DFT results

Formula	Symmetry	System	Functional	Remark	Surface energy [J/m2]	observed
B4 MgO(10-10)	-	5.7 Å film	r²SCAN	-	1.47	MgO (Fm-3m): mean surface energy = 1 J/m² (298 K, in vacuum)
PbCdSTe(11-20)	R3m	8.4 Å film	GGA-PBEsol	-	0.28	-
AlHf(11-20)	P-6m2	6.1 Å film	GGA-PBE	-	1.40	-
AlN(110)	F-43m	7.8 Å film	r²SCAN+D3(BJ)	doubtful: it includes the strain energy of another functional's geometry	2.71	-
Ge2SiN4(010)	P2_1/m	4.6 Å film	GGA-PBE	-	2.23	-
ordered NiGe0.5Si0.5(010)	P2_1/m	5.1 Å film	SevenNet-l3i5 (machine-learned potential)	-	1.31	-
WTiGe2Si2(110)	F222	8.2 Å film	PET-OMat-S (machine-learned potential)	-	1.86	-
Pd2CoMn(110)	Pmmm	4.4 Å film	PET-OMat-S (machine-learned potential)	-	1.43	-
ordered GeS0.2Se0.4Te0.4(010)	Cm	8.0 Å film	revTPSS	doubtful: it includes the strain energy of another functional's geometry	0.20	-
rock-salt HfN(001)	-	13.5 Å film	GGA-PBEsol	-	1.71	-
TiHfN(100)	Pmn2_1	7.8 Å film	GGA-PBEsol	-	2.72	-
Zn2CdS3(100)	I-4m2	7.9 Å film	GGA-PBE	-	0.37	-